Calculated properties

With r²SCAN, we obtain for the (001) surface of CrF2 (space group P21/c) (9.4 Å film) a largest single-site spin moment (m_max) of 3.834 μB.
With LDA, we obtain for IrCdSr3O6 (space group R-3c) a largest single-site spin moment (m_max) of 0.297 μB.
With GGA-PBEsol, we obtain for MnLi2F4 (space group Cmmm) a largest single-site spin moment (m_max) of 4.547 μB.
With PBE+U, we obtain for the (001) surface of tetragonal rutile vanadium dioxide (7.0-Å-thick slab) a largest single-site spin moment (m_max) of 1.229 μB.
With HSE, we obtain for CdCl2-type manganese chloride (remark: not the ground state) a largest single-site spin moment (m_max) of 4.574 μB.
Calculations on the Sb_Ge defect in SnGeS4 (space group I4_1/a) (1/10 substitution) with PBE0 yield a largest single-site spin moment (m_max) of 0.127 μB.
Calculations on Ti2MnOs (space group Fm-3m) with GGA-PBE yield a largest single-site spin moment (m_max) of 0.814 μB.
Calculations on the (100) surface of ramsdellite manganese dioxide (space group Pnma) (13.6-Å-thick slab) with r²SCAN (remark: not the ground state) yield a largest single-site spin moment (m_max) of 2.479 μB.
With GGA-PBE, we obtain for a (0001) slab of aluminum (ca. 7 Å thick, outermost aluminum exchanged for cobalt) (remark: doubtful) a largest single-site spin moment (m_max) of 0.921 μB.
Calculations on a neutral Ge vacancy (site 2 of 2) in Ge3N4 (space group P31c) (28-atom cell) with GGA-PBEsol (remark: doubtful) yield a largest single-site spin moment (m_max) of 0.660 μB.
Calculations on H2CrO2 (space group Cmc2_1) with HSEsol (remark: not the ground state) yield a largest single-site spin moment (m_max) of 3.068 μB.
Calculations on the (010) surface of MnNa2Cl4 (space group Pbam) (18.1-Å-thick slab) with GGA-PBE yield a largest single-site spin moment (m_max) of 4.465 μB.
Calculations on a neutral Ge vacancy (site 7 of 8) in Ge2Si (space group P3m1) (48-atom cell) with LDA yield a largest single-site spin moment (m_max) of 0.000 μB.
With GGA-PBEsol, we obtain for Cu3BeO4 (space group P3m1) (remark: doubtful) a largest single-site spin moment (m_max) of 0.221 μB.
With HSEsol, we obtain for the Sb_Zn defect in ZnCdSeTe (space group R3m) (1/7 substitution) a largest single-site spin moment (m_max) of 0.041 μB.
Calculations on the Bi_Sn defect in zinc metastannate (space group R32) (1/8 substitution) with GGA-PBEsol yield a largest single-site spin moment (m_max) of 0.141 μB.